Simulation summary

- GaAl5P4Sb2 (Cm, No. 8): r²SCAN electron effective mass 0.35 electron masses
- Ag4Ge2S4TeSe (Cm, No. 8), +2% equibiaxial strain in (001): AM05 electron effective mass 0.09 electron masses
- Sr4SeTe3 (Cmmm, No. 65), [100] axis strained uniaxially by +1.2%: BLYP+D3 (remark: doubtful) electron effective mass 0.33 electron masses
- MnTcF6 (Fm-3m, No. 225), FM state: TASK (remark: doubtful) electron effective mass 6.79 electron masses
- CsRbTeSe (P3m1, No. 156): PBEsol+D3(BJ) electron effective mass 0.35 electron masses
- Pb2Sn2HgS5 (Cm), +0.5% biaxial strain in the (001) plane: HSE electron effective mass 0.33 electron masses
- CdMgSe2 (P3m1): DFT-LDA electron effective mass 0.12 electron masses
- Al6Si5 (R-3c, No. 167), [0001] axis strained uniaxially by +1%: r²SCAN electron effective mass 0.24 electron masses
- C8H8OS2 (P-1, No. 2), +1% equibiaxial strain in (001): HISS electron effective mass 3.98 electron masses
- Ba2GaO3Br (P4/nmm): optB88-vdW electron effective mass 0.33 electron masses
- CsZnAlP2 (C2/m, No. 12): r²SCAN electron effective mass 0.37 electron masses
- BaAgCuSe2 (Cmme): GGA-PBEsol (remark: doubtful) electron effective mass 0.44 electron masses
- Ta2NbSbO10 (Cm, No. 8): GGA-PBEsol (remark: doubtful) electron effective mass 0.70 electron masses
- Pb3CdSnTe5 (R3m), +1.6% biaxial strain in the (0001) plane: r²SCAN electron effective mass 0.13 electron masses
- Na5InF8 (C2/m, No. 12): r²SCAN electron effective mass 0.65 electron masses
- monoclinic CaGe2O5, -1.2% equibiaxial strain in (100): GGA-PBEsol electron effective mass 0.35 electron masses